formula & space group & method & interband contribution to ε$_2$ at 0.5 eV & interband contribution to ε$_2$ at 0.75 eV & interband contribution to ε$_2$ at 1 eV & interband contribution to ε$_2$ at 1.25 eV & interband contribution to ε$_2$ at 1.5 eV & interband contribution to ε$_2$ at 2 eV \\
\hline
TiTa2W8 & C2/m & r2SCAN & 71 & 49 & 39 & 33 & 29 & 23 \\